DFT results

crystal & space group & theory & E$_{f}$ [eV per atom] \\
\hline
FeGe$_{3}$Mn$_{4}$N$_{8}$ & P$\bar{4}$ & DFT (r2SCAN) & -0.36 \\
Ag$_{2}$Pd$_{2}$Zn & I4/mmm & DFT (r2SCAN) & -0.31 \\
AgBSe$_{2}$ & Pna2$_{1}$ & DFT (r2SCAN) & -0.11 \\
BaO$_{3}$Tc & Pm$\bar{3}$m & DFT (r2SCAN) & -2.42 \\
Ir$_{7}$Pr$_{23}$Tl$_{4}$ & P6$_{3}$mc & DFT (r2SCAN) & -0.53 \\
Co3BeSi4 & C2/m & DFT (PBEsol) & -0.53 \\
MoSi2CN3 & R3m & DFT (r2SCAN) & -0.61 \\
Cu2HgGeSeS3 & Cm & DFT (r2SCAN) & -0.36 \\